{"compound": "low-density non-crystalline InGaZnO₄ (mass density 4.75 g/cm³)", "system": "O atom (bonded to 2 In and 2 Zn at 1.96 to 2.32 Å), non-defective cell, melt-quench realization 3", "method": "LAK on r²SCAN geometries", "remark": "such values missed their lab check; a learned potential made the glass", "C_Q(¹⁷O) [MHz]": 2.07}
{"compound": "amorphous mixed oxide of indium, gallium and zinc in the atomic proportions 1:3:6", "system": "O atom (bonded to 1 In and 2 Ga; to 1 In, 2 Ga and 1 Zn without the defect; 2.93 Å from the defect) at an O vacancy holding one H (charge -1; as H on metal; the missing O was bonded to 1 Ga and 3 Zn; nearest metals Zn at 1.4 Å, Zn at 1.4 Å, Zn at 1.6 Å, Zn at 3.4 Å and Zn at 3.4 Å)", "method": "LAK on r²SCAN geometries", "remark": "such values missed their lab check; a learned potential made the glass; metals trap two of the electrons, and in HSE06 such forms are almost never as stable as charge +1", "C_Q(¹⁷O) [MHz]": 3.55}
{"compound": "amorphous mixed oxide of indium, gallium and zinc in the atomic proportions 2:2:1", "system": "O atom (bonded to 2 In, 1 Ga and 1 Zn at 1.85 to 2.42 Å), non-defective cell, melt-quench realization 7", "method": "r²SCAN", "remark": "such values missed their lab check; a learned potential made the glass; the sign means little, as η is near 1", "C_Q(¹⁷O) [MHz]": 2.38, "EFG asymmetry parameter η": 0.97}
{"compound": "amorphous In-Ga-Zn oxide (In:Ga:Zn = 2:1:1)", "system": "O atom (neighbours Zn at 1.98 Å (which has 5 O), In at 2.02 Å (5 O), In at 2.15 Å (6 O); 3.02 Å from the defect) at an O vacancy (charge 0; the missing O was bonded to 2 In and 1 Ga; nearest metals Ga at 1.6 Å, In at 1.9 Å, In at 2.6 Å, Zn at 2.7 Å and Zn at 2.9 Å)", "method": "HSE06 on r²SCAN geometries", "remark": "such values missed their lab check; a learned potential made the glass; the sign means little, as η is near 1", "C_Q(¹⁷O) [MHz]": -6.22, "EFG asymmetry parameter η": 0.92}
{"compound": "amorphous mixed oxide of indium, gallium and zinc in the atomic proportions 2:1:2", "system": "O atom (bonded to 2 In, 1 Ga and 1 Zn; 2.77 Å from the defect) at interstitial H (charge -1; as H on metal; nearest metals Zn at 1.7 Å, Zn at 1.7 Å, In at 2.7 Å, In at 3.2 Å and Zn at 3.4 Å)", "method": "LAK on r²SCAN geometries", "remark": "such values missed their lab check; a learned potential made the glass; usually not the lowest form at this charge; the sign means little, as η is near 1", "C_Q(¹⁷O) [MHz]": -1.66}
{"compound": "amorphous mixed oxide of indium, gallium and zinc in the atomic proportions 1:3:2", "system": "O atom (bonded to 1 In, 2 Ga and 1 Zn; 3.59 Å from the defect) at an O vacancy holding one H (charge +1; as H on metal; the missing O was bonded to 2 In, 1 Ga and 1 Zn; nearest metals In at 2.1 Å, In at 2.2 Å, Ga at 2.2 Å, Zn at 2.6 Å and Zn at 3.6 Å)", "method": "LAK on r²SCAN geometries", "remark": "such values missed their lab check; a learned potential made the glass", "C_Q(¹⁷O) [MHz]": 2.43}
{"compound": "amorphous In-Ga-Zn oxide (In:Ga:Zn = 1:4:1)", "system": "O atom (bonded to 1 In, 2 Ga and 1 Zn at 2.00 to 2.25 Å), defect-free, quenched sample 2", "method": "r²SCAN", "remark": "such values missed their lab check; a learned potential made the glass", "C_Q(¹⁷O) [MHz]": -4.19, "EFG asymmetry parameter η": 0.87}
{"compound": "amorphous In-Ga-Zn oxide (In:Ga:Zn = 1:2:1)", "system": "O atom (bonded to 2 Ga and 1 Zn; 3.60 Å from the defect) at an O vacancy (charge +2; the missing O was bonded to 2 In and 1 Ga; nearest metals Ga at 2.0 Å, In at 2.0 Å, In at 2.9 Å, In at 3.4 Å and Ga at 3.5 Å)", "method": "HSE06 on r²SCAN geometries", "remark": "such values missed their lab check; a learned potential made the glass; includes a lasting rearrangement of the glass; the sign means little, as η is near 1", "C_Q(¹⁷O) [MHz]": 5.53}
{"compound": "non-crystalline In₂O₃", "system": "O atom (bonded to 4 In; 2.36 Å from the defect) at interstitial H (charge -1; as H on metal; nearest metals In at 1.8 Å, In at 2.0 Å, In at 2.2 Å, In at 3.0 Å and In at 3.4 Å)", "method": "r²SCAN", "remark": "such values missed their lab check; a learned potential made the glass; usually not the lowest form at this charge; includes a lasting rearrangement of the glass", "C_Q(¹⁷O) [MHz]": -2.66, "EFG asymmetry parameter η": 0.52}
{"compound": "amorphous mixed oxide of indium, gallium and zinc in the atomic proportions 4:2:3", "system": "O atom (neighbours Ga at 1.93 Å (which has 5 O), Zn at 1.93 Å (4 O), In at 2.13 Å (5 O); 3.11 Å from the defect) at an O vacancy holding two H (charge 0; as two H on metals; the missing O was bonded to 4 In; nearest metals In at 2.1 Å, In at 2.2 Å, In at 2.6 Å, In at 2.6 Å and In at 3.3 Å)", "method": "r²SCAN", "remark": "such values missed their lab check; a learned potential made the glass", "C_Q(¹⁷O) [MHz]": 4.91, "EFG asymmetry parameter η": 0.21}
{"compound": "amorphous mixed oxide of indium, gallium and zinc in the atomic proportions 1:1:2", "system": "O atom (bonded to 1 In and 3 Zn; 3.54 Å from the defect) at an O vacancy (charge +2; the missing O was bonded to 1 In, 1 Ga and 2 Zn; nearest metals Zn at 2.4 Å, In at 2.4 Å, Zn at 2.6 Å, Ga at 2.8 Å and Ga at 3.6 Å)", "method": "LAK on r²SCAN geometries", "remark": "such values missed their lab check; a learned potential made the glass; includes a lasting rearrangement of the glass", "C_Q(¹⁷O) [MHz]": 3.15}
{"compound": "amorphous In-Ga-O with In:Ga = 3:1", "system": "O atom (bonded to 2 In and 1 Ga at 1.82 to 2.18 Å), non-defective cell, melt-quench realization 3", "method": "LAK on r²SCAN geometries", "remark": "such values missed their lab check; a learned potential made the glass", "C_Q(¹⁷O) [MHz]": 3.84}